bare W(110) versus amorphous Si3N4 with 4.3 NH2 and 4.3 NH per nm², initial uptake of HfCl4 after the inhibitor butyl(dimethylamino)dimethylsilane (100 Pa; a full layer wherever it stays), precursor at 10 Pa by transition-state theory on r2SCAN+rVV10 (no better than guessing on published processes) (remark: this method missed its lab check on sticking probabilities; first steps on ideal surfaces, not a film's selectivity; one patch of a glass that a learned potential made; the slab has a lower form; this approach missed its lab check on selectivity; uptake on Si3N4 may be too high; uptake on W(110) is rough) → decadic logarithm of the uptake rate ratio r(W(110))/r(Si3N4) at 150 °C 0.0